PBE gives ordered Ti0.5Zr0.5SiO4 (I-4, tetragonal) a density of 4.657 g/cm³, a mean distance to the nearest neighbour of 1.736 Å, a lattice constant a of 4.687 Å, a lattice constant c of 10.49 Å and a mean distance from the Ti site to its 8 nearest neighbours of 2.142 Å.
PBEsol predicts that PtCo2Si3 (P4/mmm) has a density of 9.439 g/cm³, a mean distance to the nearest neighbour of 2.438 Å, a lattice constant a of 2.752 Å, a lattice constant c of 9.229 Å and a mean distance from the Pt site to its 14 nearest neighbours of 2.773 Å.
PBEsol gives Na4BrCl3 (Pm-3m) (+3% biaxial strain in the (001) plane) a density of 2.401 g/cm³, a mean distance to the nearest neighbour of 2.808 Å, a shortest distance from Br to its first shell of neighbours of 2.808 Å, a longest distance from Br to its first shell of neighbours of 2.927 Å and a strain normal to the (001) plane of -1.165 %.
PBE predicts that In3B3P4As2 (Cm, monoclinic) has a density of 4.625 g/cm³, a mean distance to the nearest neighbour of 2.144 Å, a lattice constant a of 12.91 Å, a lattice constant b of 3.759 Å, a lattice constant c of 10.76 Å and a β of the conventional cell of 116.5 °.
PBEsol predicts that ordered Cs0.5Li0.5BiO3 (R3, rhombohedral) has a density of 7.309 g/cm³, a mean distance to the nearest neighbour of 2.175 Å, a lattice constant a of 5.872 Å, a lattice constant c of 14.93 Å and a mean distance from the Cs site to its 3 nearest neighbours of 2.809 Å.
PBEsol predicts that beta′-AgZn has a density of 9.517 g/cm³, a mean distance to the nearest neighbour of 2.698 Å, a lattice constant a of 3.115 Å and a mean distance from the Zn site to its 8 nearest neighbours of 2.698 Å. When it is measured, a = 3.156 Å (CsCl type).
r2SCAN gives B2 AgMg (Pm-3m) a density of 6.124 g/cm³, a lattice constant a of 3.297 Å and a mean distance from the Mg site to its 8 nearest neighbours of 2.855 Å. When it is measured, the density is 6.07 g/cm³ (beta', single crystal, 200 K) and a = 3.31 Å (β, cP2).
PBE predicts that HgPbSeTe (R3m, rhombohedral) has a density of 6.491 g/cm³, a mean distance to the nearest neighbour of 2.846 Å, a lattice constant a of 4.741 Å, a lattice constant c of 24.22 Å and a mean distance from the Pb site to its 4 nearest neighbours of 3.036 Å.
PBEsol predicts that SnGe2O3 (I4/mmm, tetragonal) has a density of 5.080 g/cm³, a mean distance to the nearest neighbour of 2.033 Å, a lattice constant a of 3.257 Å, a lattice constant c of 19.22 Å and a mean distance from the O site to its 6 nearest neighbours of 2.430 Å.
PBEsol gives NiRhCo2 (R-3m) a density of 10.14 g/cm³, a mean distance to the nearest neighbour of 2.474 Å, a lattice constant a of 2.544 Å, a lattice constant c of 24.50 Å and a mean distance from the Ni site to its 12 nearest neighbours of 2.498 Å.
PBE predicts that Li2CuF3 (I4/mmm, tetragonal) has a density of 3.566 g/cm³, a mean distance to the nearest neighbour of 2.015 Å, a lattice constant a of 2.986 Å, a lattice constant c of 14.04 Å and a mean distance from the Cu site to its 6 nearest neighbours of 2.249 Å.
PBEsol gives ZrTaN2 (P-6, hexagonal) a density of 10.46 g/cm³, a mean distance to the nearest neighbour of 2.155 Å, a lattice constant a of 5.281 Å, a lattice constant c of 5.921 Å and a mean distance from the Zr site to its first shell of neighbours of 2.185 Å.
PBE predicts that CuIn2 (P-3m1, trigonal) has a density of 7.587 g/cm³, a mean distance to the nearest neighbour of 2.750 Å, a lattice constant a of 3.381 Å, a lattice constant c of 6.482 Å and a mean distance from the In site to its 12 nearest neighbours of 3.192 Å.
PBEsol predicts that ordered Sn0.2Si0.8 (R-3m, rhombohedral) has a density of 3.392 g/cm³, a mean distance to the nearest neighbour of 2.393 Å, a lattice constant a of 3.992 Å, a lattice constant c of 49.16 Å and a mean distance from the Sn site to its 4 nearest neighbours of 2.534 Å.
PBE predicts that MgAlInO4 (R3m, rhombohedral) has a density of 4.738 g/cm³, a mean distance to the nearest neighbour of 1.961 Å, a lattice constant a of 3.316 Å, a lattice constant c of 25.41 Å and a mean distance from the Mg site to its 4 nearest neighbours of 1.987 Å.
PBE predicts that ordered SnSe0.5Te0.5 (R-3m, rhombohedral) has a density of 6.090 g/cm³, a mean distance to the nearest neighbour of 3.084 Å, a lattice constant a of 4.411 Å, a lattice constant c of 21.55 Å and a mean distance from the Sn site to its 6 nearest neighbours of 3.118 Å.